Simulation summary

## Mo((CH3)3CN)(N(CH3)2) adsorbed on Si-terminated Mo5Si3(110)
rev-vdW-DF2 results
remark: a ligand is bound by another atom than usual
shortest Mo–Si bond length between adsorbate and surface: 2.35 Å
d_min(Mo_ads-Mo_surf): 2.63 Å
shortest N–Mo bond length between adsorbate and surface: 2.12 Å
maximum C-C bond length within the adsorbate: 1.54 Å
d(Mo–N) in the adsorbate: 2.16 Å
maximum C–N bond distance in the adsorbate: 1.50 Å

## MoO2Cl adsorbed on the Si-terminated (112) surface of tetragonal MoSi2
rev-vdW-DF2 results
remark: the surface itself rearranges
shortest Mo–Si bond length between adsorbate and surface: 2.56 Å
d_min(Mo_ads-Mo_surf): 3.29 Å
shortest O–Si bond length between adsorbate and surface: 1.67 Å
d(Mo–Cl) in the adsorbate: 2.36 Å
d(Mo–O) in the adsorbate: 1.94 Å

## MoH2Cp adsorbed on Si-terminated Mo3Si(110)
rev-vdW-DF2 results
shortest Mo–Si bond length between adsorbate and surface: 2.44 Å
d_min(Mo_ads-Mo_surf): 2.85 Å
shortest H–Mo bond length between adsorbate and surface: 1.85 Å
maximum Mo–C bond distance in the adsorbate: 2.34 Å
C–C bond distance in the adsorbate: 1.43 Å
maximum Mo–H bond distance in the adsorbate: 1.86 Å